When Zn3Zr2O7 (Cmc21) is calculated with r2SCAN+rVV10, the ΔHf is -2.63 eV atom⁻¹. When a (11-2)-oriented MgIrBr6 surface (C2) is calculated with r2SCAN meta-GGA, the surface formation energy is 0.13 J m-2. When Fe2P2O7 (P2_1/c) is calculated with r2SCAN+U, the bulk modulus is 121 GPa. When SrRhBi2 (Cmcm) is calculated with r2SCAN+rVV10, the calculated Eg is 0.00 eV.